Calculated properties

Cu (Fm-3m), adsorbed atomic F on the (100) surface, unreconstructed, with the step along [011], on the vicinal (9 -1 1) surface with terraces 11.4 Å wide, one F per 7.6 Å of step, with F in the terrace's middle, bonded to 4 Cu of the terrace by PBEsol => z − z(unrelaxed terrace) 1.20 Å, nearest F–Cu separation 2.18 Å